Calculations on gaseous Hf(NMe2)2⁺ (doublet, cation of: bis(dimethylamido)hafnium) with ωB97X-D3(BJ) yield a Hf-N distance (center to ligand) of 1.948 Å and a N-Hf-N angle of 115 degrees. Calculations on the product complex of the gas-phase reaction Hf(N(CH3)2)4 + SiH3NHSiH3 → Hf(N(SiH3)2)(N(CH3)2)3 + HN(CH3)2 (singlet; second reactant: a molecular model of an imide bridge; surface modeled: silicon nitride) with ωB97X-D3(BJ) yield a Hf-N distance (bond that the reaction breaks) of 2.48 Å, a Hf-N Mayer bond order (bond that the reaction breaks) of 0.32, a H-N distance (bond that the reaction breaks) of 3.06 Å, a H-N Mayer bond order (bond that the reaction breaks) of 0.00, a Hf-N distance (bond that the reaction forms) of 2.12 Å and a Hf-N Mayer bond order (bond that the reaction forms) of 0.82. With B3LYP-D4/C-PCM, we obtain for the fourth transition state in the aqueous cleavage of the Hf-N bond of Hf(NH2)3-NHHf(NH2)3 (a cluster model of a nitrogen-rich nitride of Hf) by H3PO4 (3 further explicit waters, etchant at 1 mol/L, a path on which the metal first binds the new group; at this point: H transfer) a Hf-N distance (bond to the leaving group) of 2.331 Å and a magnitude of the imaginary frequency of 755 cm-1. Calculations on gaseous Hf(NCO)2⁻ (doublet, anion of: bis(isocyanato)hafnium) with ωB97X-D3(BJ) yield a Hf-N distance (center to ligand) of 2.132 Å and a N-Hf-N angle of 180 degrees.